At the GGA-PBEsol level, CdHgSSe [P3m1, trigonal] shows a length of lattice vector a of 4.234 Å, a c of 6.924 Å, a calculated density of 6.551 g/cm3, a mean distance to the closest neighbouring atom of 2.571 Å and a mean nearest-neighbour (NN) distance of mercury for a coordination number of 4 of 2.613 Å.
According to PBE+D3(BJ), SSeSn [P1, triclinic] has a length of lattice vector a of 6.490 Å, a unit-cell parameter b of 6.491 Å, a c of 6.990 Å, a calculated density of 5.302 g/cm3, a mean distance to the closest neighbouring atom of 2.624 Å and a mean interlayer d-spacing of 5.916 Å.
According to GGA-PBE, Ge3Si8Sn [P3m1, trigonal] has a length of lattice vector a of 3.986 Å and a c of 19.53 Å.
According to GGA-PBEsol, oxygen replacing nitrogen (site 1 of 2) in GaN3Sc2 [Immm, orthorhombic] (site fraction 1/15) has a length of lattice vector a of 3.109 Å, a unit-cell parameter b of 4.446 Å, a c of 9.270 Å, an average distance from the impurity site to the 6 nearest atoms of 2.265 Å and a change in average atomic volume of -0.016 %.
According to GGA-PBE, barium replacing rubidium (20-fold site) in Hf2O5Rb2 [P4/mmm, tetragonal] (site fraction 1/8) has a length of lattice vector a of 4.094 Å, a c of 9.029 Å, an average distance from the impurity site to the 20 nearest atoms of 3.209 Å and a change in average atomic volume of 0.250 %.
At the GGA-PBEsol level, Ag3AsCa3P2 [P-62m, hexagonal] shows a length of lattice vector a of 6.981 Å, a c of 4.191 Å, a calculated density of 5.451 g/cm3, a mean distance to the closest neighbouring atom of 2.740 Å and a minimum atomic pair distance r_min of 2.632 Å.
According to GGA-PBEsol, GeS2Sn [Cm, monoclinic] has a length of lattice vector a of 6.838 Å, a unit-cell parameter b of 3.901 Å, a c of 6.803 Å, a calculated density of 4.949 g/cm3, a mean distance to the closest neighbouring atom of 2.635 Å and a lattice angle β of the conventional cell of 109.1 °.
According to GGA-PBE, Hf3N4O6Zr3 [Cm, monoclinic] has a length of lattice vector a of 10.55 Å, a unit-cell parameter b of 4.066 Å, a c of 10.64 Å and a lattice angle β of the conventional cell of 90.18 °.
At the GGA-PBEsol level, MgO2Zn [Pm, monoclinic] shows a length of lattice vector a of 5.197 Å, a unit-cell parameter b of 3.005 Å and a c of 7.333 Å.
At the GGA-PBEsol level, fluorine replacing oxygen (next to 2 Al and 2 Mg) in Al2MgO4 [Imma, orthorhombic] (F doping level: 12.5%) shows a length of lattice vector a of 5.885 Å, a unit-cell parameter b of 5.644 Å, a c of 8.275 Å, an average distance from the impurity site to the 4 nearest atoms of 2.200 Å and a change in average atomic volume of 5.082 %.
At the GGA-PBEsol level, SeSn3Te2 [P-3m1, trigonal] shows a length of lattice vector a of 4.365 Å and a c of 10.69 Å.
According to GGA-PBE, substitutional hafnium in fcc Ti (site fraction 1/27) has a length of lattice vector a of 4.124 Å, an average distance from the impurity site to the 12 nearest atoms of 2.950 Å and a change in average atomic volume of 1.150 %.
According to GGA-PBEsol, Se5Ta2 [Pbam, orthorhombic] has a length of lattice vector a of 6.180 Å, a unit-cell parameter b of 15.99 Å and a c of 3.972 Å.
According to GGA-PBE, P substituting for Si (site 1 of 2) in 4H-SiC [P63mc] (1 in 16) has a length of lattice vector a of 3.092 Å, a c of 10.09 Å, an average distance from the impurity site to the 4 nearest atoms of 1.845 Å and a change in average atomic volume of -0.504 %.
According to PBE+D3(BJ), I substituting for Se (site 1 of 3) in Ga4Se3S [P3m1] (1 in 12) has a length of lattice vector a of 3.757 Å, a c of 15.87 Å, an average distance from the impurity site to the 3 nearest atoms of 2.828 Å and a change in average atomic volume of 1.443 %.
According to rev-vdW-DF2, P substituting for Se (site 2 of 2) in PtPdSe4 [P21/c] (1 in 16) (remark: doubtful) has a length of lattice vector a of 5.975 Å, a unit-cell parameter b of 7.012 Å and a c of 5.904 Å.